| crystal | system | functional | remark | quadrupole coupling C_Q of ⁷¹Ga [MHz] |
|---|---|---|---|---|
| InGaZnO₄ in the amorphous state | Ga atom (bonded to 4 O; 3.08 Å from the defect) at interstitial H (charge -1; as a hydroxyl; nearest metals Zn at 2.2 Å, Ga at 2.4 Å, Ga at 2.6 Å, In at 2.7 Å and Ga at 3.1 Å) | HSE06 on r²SCAN geometries | such values missed their lab check; a learned potential made the glass; the structure isn't a minimum in HSE06; metals trap two of the electrons, and in HSE06 such forms are almost never as stable as charge +1; includes a lasting rearrangement of the glass | -16.0 |